Computed values

cubic PrN(100) on top of cubic Ge(100) / r2SCAN+rVV10 / ideal work of separation (W_sep) 0.615 J/m2 / shortest distance across the interface 3.24 Å / interface dipole -1.80 eV
cubic Li2Te(111) on top of hexagonal MoTe2(0001) / r2SCAN+rVV10 / ideal work of separation (W_sep) 0.267 J/m2 / shortest distance across the interface 3.18 Å / interface dipole -0.118 eV